When W on In's site next to interstitial O in InGaZnO4 (P2/m) (with its cations ordered, on the In site with 6 O neighbours at a mean 2.19 Å, net spin 1 μB at charge +2 and 0 μB at charge +1, in a metastable form at charge +2) is calculated with DD-r2SCAN (remark: one charge is never the lowest (negative U); such values missed their lab check), the energy released on relaxing charge state +2 from the equilibrium geometry of charge state +1 to its own is 1.42 eV, the Huang–Rhys S of the final charge state +2 after a vertical transition at the geometry of charge state +1 is 69, the ħω_eff, charge state q = +2, along the +2/+1 configuration coordinate is 18 meV, the energy released on relaxing charge state +1 from the equilibrium geometry of charge state +2 to its own is 1.80 eV, the Huang–Rhys S of the final charge state +1 after a vertical transition at the geometry of charge state +2 is 72 and the ħω_eff, charge state q = +1, along the +2/+1 configuration coordinate is 22 meV.

We ran r2SCAN+rVV10 on the band of the skeletal bend at C bonded to O and W (mixed with the skeletal bend at W bonded to five C and four Ru; the higher in wavenumber of 2 such; 5 modes per cell) at the reacting site before the step W(CO)5* → W(CO)4* + CO* (earlier: W(CO)6 dissociates at its bond to CO) on adsorbate-free Ru(0001) (1.0 nm² cell) (remark: such values missed their lab check in r2SCAN+rVV10) and found that its intensity-weighted harmonic frequency ΣI_iω_i/ΣI_i is 513 cm-1.

We ran r2SCAN ΔSCF on Si_Ga–S_As in GaAs (charge 0, atom: Si with 3 As at 2.44 to 2.45 Å and 1 S at 3.10 Å, part of the defect) (remark: such values missed their lab check; one k-point can split like atoms by about 0.3 eV; the frozen core may make Si's shifts 10 to 20% too large) and found that its ΔE_B(Si 2p) relative to Si_Ga (q = +1) is -1.72 eV, its Si 2p BE shift due to initial-state effects, relative to the Si-on-Ga defect at q = +1 is -1.83 eV and its core-hole screening contribution to the Si 2p binding-energy shift with respect to substitutional Si_Ga with charge +1 is 0.11 eV.

When the reaction Ga(CH3)3(g) + NH2* → NH(Ga(CH3)2)* + CH4(g) (exchange with a surface group; the two bonds swap partners) at a surface Al atom on otherwise unpassivated AlN(10-10) surface (a neighbouring N bears H, 1.23 nm² cell) is calculated with ωB97M-V//r2SCAN+rVV10 (remark: not checked against measurements; includes a rearrangement after desorption; other bonds change too; the reference surface relaxed to a lower form; the surface rearranged as it relaxed), the desorption energy of the gaseous product is -0.33 eV.

We ran PBEsol on HSE06 geometries on a C_O center in β-Ga2O3 (charge -1, spin 1/2, on the O site with 3 Ga at a mean 1.87 Å, about Cs symmetry, nucleus: Ga with 4 O at 1.84 to 1.85 Å, 3.36 Å from the atom with the most spin, mean of 2 alike) (remark: the isotropic part lacks core polarization) and found that its isotropic hyperfine parameter a(⁶⁹Ga) is -3.46 MHz and its axial hyperfine coupling constant b of ⁶⁹Ga (with A∥ = a + 2b) is 0.29 MHz.

We ran PBEsol ΔSCF on r2SCAN+rVV10 geometries on a C atom (in C11H24N3Zr; bonded to H, 2 C and Zr; one of 5 alike) of reacted ZrCp(NMe2)3 (turned into C11H24N3Zr (with H from the slab, on O)) on a-Al2O3 functionalized with OH at 7.2 groups/nm² (coverage 0.45 per nm²) (remark: not checked against measurements; one small patch, and a learned potential made the glass; the surface is metastable, as it has a lower form; other products may be lower) and found that its core-level C 1s binding-energy shift relative to C bonded to H, 2 C and Zr in gaseous ZrCp(NMe2)3 is 0.48 eV.

When the reaction Ti(CH3)Cl3* + Si* → Ti(CH3)Cl2* + SiCl* on Si/Ti-terminated C54-TiSi2(131) (axes a < b < c) is calculated with harmonic transition-state theory on RPBE//rev-vdW-DF2 (remark: the barrier may be too low, as DFT didn't follow the whole path), the log10 of the forward rate coefficient in s⁻¹ per surface site at 200 °C, for unit coverages of the reactants is 5.0, the log10 of the forward rate coefficient in s⁻¹ per surface site at 300 °C, for unit coverages of the reactants is 6.5, the log10 of the forward rate coefficient in s⁻¹ per surface site at 400 °C, for unit coverages of the reactants is 7.6 and the log10 of the reverse rate coefficient in s⁻¹ per surface site at 300 °C, for unit coverages of the reacting species is 2.6.

When a surface Ge atom (bonded to 3 Ge, and to Hf of the adsorbate; 0.3 Å above the adsorbate-free surface's top heavy atom) beside the adsorbed product of the step Ge-H* + Hf(NMe2)4 → Ge-Hf(NMe2)3* + HNMe2 on Ge(111):H with a single H on every topmost Ge atom (coverage 0.80 per nm²) is calculated with HSE06 ΔSCF on r2SCAN+rVV10 geometries (remark: its lab check passed, but had no case like this; a 3p hole stands in for the 3d one; the product may have lower forms), the Ge 3d5/2 BE (vs. E_vac of the adsorbate-free surface, one-point calibration to experiment) is 33.51 eV and the germanium 3d5/2 core-electron binding energy shift (ΔCEBE) from the same level in the substrate is -0.31 eV.

When Al(CH3)2Cl adsorbed on Al-terminated γ-TiAl(110) precovered with 6.6 I per nm² (1.37 nm² cell) is calculated with rev-vdW-DF2 (remark: this method missed its lab check on clean surfaces; the surface itself rearranges; the layer rearranges into a higher form than its reference, and a lower one may exist; an adsorbed state may be short-lived; may include a further rebuilding of the surface), the adsorption energy (negative values indicate binding) is -0.87 eV.

We ran DFT-HSE06 on Sr on Li's site in ferroelectric LiTaO3 (R3c) (with the pure elements as reservoirs) (remark: not checked against measurements) and found that its formation energy with the Fermi level at midgap is -1.28 eV, its energetically most favorable charge state, Fermi level halfway between VBM and CBM is 1 e, its energy of formation for net charge +1 with the electron chemical potential at the VBM is -3.99 eV and its energy of formation for net charge 0 with the electron chemical potential at the VBM is 1.21 eV.

We ran DFT-r2SCAN on F on S's site next to interstitial H in 2H-MoS2 (P63/mmc) (2H polytype, at the measured lattice, charge -1, Cs symmetry, local vibrational mode: the 4th highest of 4, in a phonon gap) and found that its fraction of the mode's kinetic energy localized on the defect's F atom is 0.53, its squared amplitude of the normalised mass-weighted eigenvector on a Mo atom 1.84 Å from the defect H, larger of 2 such values is 0.07, its fraction of the mode's kinetic energy on a Mo atom 1.84 Å from the defect's H atom (smaller fraction of 2 such atoms) is 0.06, its kinetic energy fraction of the mode localized on a Mo neighbor at 2.06 Å from the defect F is 0.03 and its angle between the c axis and the displacement of the defect F atom is 56 deg.

We ran HISS on Te on Si's site near the interface of pseudomorphic Si0.75Ge0.25 on Si(001) (2.0 Å into the Si from interface 1, at a site bonded to 4 Si) (remark: one site in one model; the same calculation in HSE06 missed its lab check) and found that its effective correlation energy U for defect charge q = +1 is 0.27 eV.